Task: estimate the HSE06+D3 result for CsAuTe in Pmma.
Answer: calculated minimum direct energy gap 1.76 eV, calculated E_g^SOC 1.61 eV, mass per unit volume 6.83 g/cm3 and decomposition energy ΔE_d (compound minus competing phases) 6 meV/atom